First-principles data

1. Cd3Hg2ZnSe6 (space group Pm, no. 6), As_Se (site 5 of 6), 1 in 12: DFT (r2SCAN) (remark: doubtful: the moment doesn't fit the electron count, so bands are partly filled on this k-mesh) total spin magnetic moment of the cell 0.555 Bohr magnetons, maximum atom-resolved spin moment 0.148 Bohr magnetons
2. Ni9GeSb2 (space group P4/mmm, no. 123): DFT (r2SCAN) ΔHf -0.1 eV atom⁻¹
3. MgZn2S2Se (space group Imm2), (100) surface, 7.8 Å film: DFT (r2SCAN) E_vac − E_CBM 3.3 eV
4. KYbS2, (11-20)-oriented slab, about 8 Å thick: BEEF-vdW (remark: 4f levels left out) E_vac − E_VBM 4.8 eV
5. FeBiO4 (space group I4_1md, no. 109), V_Bi^0, 36-atom cell, from the pure elements: BEEF-vdW (remark: doubtful: it includes the strain energy of another functional's geometry) ΔEf 2.8 eV
6. ScPdCu (space group Cmcm): DFT (r2SCAN) ΔHf -0.6 eV atom⁻¹
7. (010) Sr2CaP4 surface (space group Fdd2, no. 43), 12.8 Å film: MACE-MPA-0 (machine-learned potential) surface energy per unit area 0.6 J/m2
8. TiPdTe4 (space group P-3m1, no. 164), Sn_Ti, 1 in 4: rVV10 density of electronic states g(E) within roughly 0.4 eV on either side of the Fermi level 0.498 states/eV per atom
9. SrAg2Te2 (space group P-3m1, no. 164), V_Te^0, 45-atom cell, from the pure elements: PET-MAD-S 1.6 (machine-learned potential) ΔEf 2.7 eV
10. (001) FeZn2 surface (space group I4_1/amd, no. 141), 10.9 Å film: hybrid DFT (HSE06) (remark: doubtful) work function Φ 4.3 eV
11. Y2PtSi3 (space group P6/mmm, no. 191), Zr_Y (next to 12 Si), 1 in 8: PET-MAD-S 1.6 (machine-learned potential) substitution energy 0.7 eV
12. LuPdPb (space group P-62m, no. 189): SevenNet-l3i5 (machine-learned potential) VRH shear modulus G 20.14 GPa, Young's modulus E in the Hill approximation 56.01 GPa, C11 117.5 GPa, C12 77.27 GPa, C13 74.94 GPa, C33 90.35 GPa
13. (010) Ti3Se surface (space group Cmcm, no. 63), 14.1 Å film: DFT (LDA) calculated Eg 0.0 eV
14. ZnCdMnNbO6 (space group P1, no. 1): DFT (r2SCAN) directional harmonic mean hole mass ⟨1/mh*⟩⁻¹ 1.293 m0, VRH shear modulus G 67.47 GPa, Young's modulus E in the Hill approximation 175.9 GPa, maximum atom-resolved spin moment 3.387 Bohr magnetons, formation energy referenced to the P1 phases of Zn2MnNbO6 and Cd2MnNbO6 15.76 meV per atom, Poisson's ratio (Voigt–Reuss–Hill average) 0.303
15. ScFe4Si2 (space group P4_2/mnm, no. 136), V_Sc^0, 28-atom cell: PBEsol+DMFT largest long-lived d-shell local moment in the paramagnetic state 0.782 Bohr magnetons, maximum short-time (τ = 0) d-shell moment 1.898 Bohr magnetons
16. (10-10) Nb2Ru surface (space group P-3m1, no. 164), 7.8 Å film: DFT (LDA) density of electronic states g(E) within roughly 0.2 eV on either side of the Fermi level 1.015 states/eV per atom
17. MgY2Sc (space group P4mm), (110) surface, 7.4 Å film: HISS density of electronic states g(E) within roughly 0.2 eV on either side of the Fermi level 1.232 states/eV per atom
18. Tl2RuCl2Br4 (space group C2/m, no. 12): HISS calculated Eg 1.8 eV
19. Nb2CoNi3 (space group P63/mmc): SevenNet-l3i5 (machine-learned potential) bulk modulus K 236 GPa
20. CuInTe2 (space group Pmn21), Mg substituting for Cu, 1 in 8: rev-vdW-DF2 (remark: doubtful: it includes the strain energy of another functional's geometry) substitution energy -1.0 eV
21. InAu5Sb2 (space group P21/m), (100) surface, 9.7 Å film: WC (remark: doubtful: it includes the strain energy of another functional's geometry) surface energy per unit area 0.7 J/m2
22. α-cristobalite SiO2 (space group P41212), neutral O vacancy, 24-atom cell: DFT (r2SCAN) optical transition energy (median) 13.20 eV
23. La3Zn2Sn2 (space group Immm): hybrid DFT (HSE06) density of electronic states g(E) within roughly 0.4 eV on either side of the Fermi level 0.647 states/eV per atom
24. Ti4TaGe3 (space group C2/c), Al substituting for Ge (next to 2 Ge and 8 Ti), 1 in 12: DFT (PBEsol) (remark: doubtful: it relaxed to a cell whose proportions differ from the given one's by over 8%) density of electronic states g(E) within roughly 0.4 eV on either side of the Fermi level 0.859 states/eV per atom
25. CuAsSe (space group Pnma), (100) surface, 11.6 Å film: DFT (r2SCAN) work function Φ 4.4 eV
26. LaY5Bi6 (space group C2/m), (010) surface, 6.7 Å film: optB88-vdW (remark: doubtful: it includes the strain energy of another functional's geometry) surface energy per unit area 1.1 J/m2
27. Zn3Al2Sn3N8 (space group Pm, no. 6), Ge_Sn (site 1 of 3), 1 in 6: DFT (PBEsol) density of electronic states g(E) within roughly 0.4 eV on either side of the Fermi level 0.120 states/eV per atom
28. (001) HfCo4Ge6 surface (space group I-42m, no. 121), 12.8 Å film: HISS work function Φ 5.3 eV
29. TaMnGa2 (space group P4/mmm, no. 123), Ga_Ta^0, 32-atom cell: PBEsol+DMFT largest long-lived d-shell local moment in the paramagnetic state 3.075 Bohr magnetons, maximum short-time (τ = 0) d-shell moment 3.327 Bohr magnetons
30. InSn3, (0001)-oriented slab, about 11 Å thick, with Ga for the outermost In: DFT (r2SCAN) work function Φ 4.2 eV
31. Hf2SnSe6 (space group C2/m, no. 12), two-dimensional (2D) nanosheet, 2 layers: rVV10 E_vac − E_CBM 5.7 eV
32. (010) Mg5Rh6Te surface (space group Cmmm, no. 65), 19.7 Å film: BEEF-vdW work function Φ 4.3 eV